Calculated properties

[PBEsol] cadmium tin phosphide chalcopyrite, -1% biaxial strain in the (100) plane: electron band mass = 0.04 m0 [lab value: unstrained CdSnP2 (chalcopyrite, I-42d): electron mass 0.036 m_e (300 K)]